Computed values

Formula & Space group & Case & Method & Remark & ²⁷Al principal hyperfine constant A_ii (smallest in magnitude) [MHz] & Aluminum-27 A-tensor principal value ranked second by magnitude [MHz] & Aluminum-27 A-tensor principal value with the largest magnitude [MHz] \\
\hline
alpha-Al2O3 & R-3c & interstitial C, charge +3, spin 1/2, about C1 symmetry, nucleus: Al with 6 O at 1.83 to 2.05 Å, 2.36 Å from the atom with the most spin & HSE06 & a lower, rearranged state exists; the isotropic part lacks core polarization & -9.54 & -12.4 & -12.6 \\